| compound | space group | method | bulk modulus B [GPa] |
|---|---|---|---|
| WMoO6 | P21/c | DFT-r2SCAN | 38 |
| Cr11 Cs2 Rb8 Te16 | P1, triclinic | DFT-r2SCAN | 16 |
| K4RuF6 | R-3c | DFT-r2SCAN | 38 |
| Mn3Sn2S2 | R-3m | DFT-r2SCAN | 45 |
| Cr3 N1 | C2221, orthorhombic | DFT-r2SCAN | 125 |
| As2 Cs1 Cu1 Pt9 Si1 | Amm2, orthorhombic | DFT-r2SCAN | 95 |
| As1 Ga2 In1 Li2 Si2 | P3m1, trigonal | r²SCAN+rVV10 | 63 |
| Ca2WRe2O12 | C2/c | DFT-r2SCAN | 42 |
| Bi1 Na2 Sn1 | P4/mmm, tetragonal | r²SCAN+rVV10 | 34 |
| Ir1 Pt3 S8 | P2/m, monoclinic | DFT-r2SCAN | 64 |
| Nb2 Re1 Ru1 | Fm-3m, cubic | DFT-r2SCAN | 265 |
| Be31 O32 Zn1 | P-4m2, tetragonal | DFT-r2SCAN | 222 |
| ordered Cd0.5Zn0.5Se0.5S0.5 | R3m, rhombohedral | DFT-r2SCAN | 60 |
| Al3 Ga3 Os1 Ru2 | P4/nmm, tetragonal | DFT-r2SCAN | 189 |
| Cu1 K2 O7 V2 | P-421m, tetragonal | r²SCAN+U | 41 |
| Al2 Mg1 Se4 | I-4, tetragonal | r²SCAN+rVV10 | 40 |
| Fe1 Si1 V6 | Pm-3, cubic | DFT-r2SCAN | 192 |
| Co2 Na1 Sb3 V2 | P3m1, trigonal | DFT-r2SCAN | 68 |
| La3Mg2N4 | R-3m | r²SCAN+rVV10 | 126 |
| Hf1 Pd1 Zr2 | Cmcm, orthorhombic | DFT-r2SCAN | 112 |
| In1 O4 W1 | Pnma, orthorhombic | DFT-r2SCAN | 18 |
| I14 Ni1 Pt6 | Cmce, orthorhombic | DFT-r2SCAN | 8 |
| La3 O7 V1 | Cm, monoclinic | DFT-r2SCAN | 117 |
| Li1 N16 Ta8 W4 | P4/mmm, tetragonal | DFT-r2SCAN | 331 |
| Al1 Co1 Fe4 Si4 | R3m, rhombohedral | DFT-PBEsol | 247 |
| Li3UF6 | Cmcm | r²SCAN+U | 83 |
| SiBCP | R3m | r²SCAN+rVV10 | 193 |
| Fe1 O4 Sb1 | Cmmm, orthorhombic | r²SCAN+U | 203 |
| Al1 La2 O6 Sc1 | P21/c, monoclinic | DFT-r2SCAN | 178 |
| Ge1 In4 S8 | F-43m, cubic | r²SCAN+rVV10 | 56 |
| Al3 B8 | Fmmm, orthorhombic | DFT-r2SCAN | 187 |
| B1 Si3 V5 | P63/mcm, hexagonal | DFT-r2SCAN | 218 |